DFT results

Task: estimate the r²SCAN+rVV10 result for the reaction Si-H + HCl → Si-Cl + H2 of one molecule with one Si-H bond in hydrogenated a-Si containing 10 atomic percent hydrogen (represented by H12Si108) (at one 1.5 Å bond picked as typical, with the attacked Si bonded to H at 1.50, Si at 2.38, Si at 2.39 and Si at 2.41 Å, and the leaving H to 1 Si, at the transition state) (remark: a learned potential made the glass).
Answer: imaginary vibrational frequency with the remaining glass atoms frozen 118 cm-1, distance between the attacked Si and the leaving H 1.92 Å, Si···Cl separation of the attacked centre and the guest molecule's Cl 2.69 Å, r(Cl_mol···H_transferred) 2.08 Å and leaving-H to transferred-H distance 0.80 Å

Task: estimate the r²SCAN+rVV10 result for the reaction Ti-O + HCl → Ti-Cl + H-O of one molecule with one Ti-O bond in TiO2 in the amorphous state (saddle-point configuration, one Ti–O bond (1.92 Å) picked for low saddle-point energy, attacked Ti bound to 5 O, leaving O shared by 3 Ti, angles of 101° and 131° with this bond) (remark: a learned potential made the glass; the attacked bond doesn't fully break).
Answer: imaginary vibrational frequency with the remaining glass atoms frozen 177 cm-1, distance between the attacked Ti and the leaving O 2.01 Å, Ti···Cl separation of the attacked centre and the guest molecule's Cl 3.13 Å, r(Cl_mol···H_transferred) 1.43 Å and O(leaving)–H(transferred) distance 1.40 Å

Q: What does r²SCAN+rVV10 give for the reaction Si-N + H2S → Si-SH + H-N of one molecule with one Si-N bond in amorphous SiOCN with 11% H (modelled as Si40O40N18C10H14) (at one 1.72 Å bond picked for a low transition state, with the attacked Si bonded to 1 O and 3 N, and the leaving N to 1 H and 2 Si at angles of 116° and 116° to the bond, at the transition state) (remark: the glass is a bond-switching model; the attacked bond doesn't fully break)?
A: The imaginary vibrational frequency with the remaining glass atoms frozen is 96 cm-1, the distance between the attacked Si and the leaving N is 1.86 Å, the Si···S separation of the attacked centre and the guest molecule's S is 2.87 Å, the r(S_mol···H_transferred) is 2.09 Å and the N(leaving)–H(transferred) distance is 1.06 Å.

Q: What does r²SCAN+rVV10 give for the reaction Si-CH3 + H2S → Si-SH + CH4 of one molecule with one Si-CH3 bond in organosilica glass (SiCOH) with Si:CH3 = 3:1 (model composition Si30C10O55H30) (saddle-point configuration for scission of one 1.84 Å bond selected as typical, 3 O and 1 C on the attacked Si, 3 H and 1 Si on the outgoing C, whose other bonds start at 110°, 111° and 111° to it) (remark: the glass is a bond-switching model; the saddle has a second imaginary mode)?
A: The imaginary vibrational frequency with the remaining glass atoms frozen is 789 cm-1, the distance between the attacked Si and the leaving C is 2.26 Å, the Si···S separation of the attacked centre and the guest molecule's S is 2.61 Å, the r(S_mol···H_transferred) is 1.78 Å and the C(leaving)–H(transferred) distance is 1.28 Å.

Q: What does r²SCAN+rVV10 give for the reaction Si-O + NH3 → Si-NH2 + H-O of one molecule with one Si-O bond in ZrSiO4 in the amorphous state (at one 1.64 Å bond picked for a low transition state, with the attacked Si bonded to 4 O, and the leaving O to 1 Si and 2 Zr at angles of 100° and 137° to the bond, at the transition state) (remark: a learned potential made the glass; other bonds change too)?
A: The imaginary vibrational frequency with the remaining glass atoms frozen is 471 cm-1, the distance between the attacked Si and the leaving O is 2.84 Å, the Si···N separation of the attacked centre and the guest molecule's N is 1.79 Å, the r(N_mol···H_transferred) is 1.22 Å and the O(leaving)–H(transferred) distance is 1.28 Å.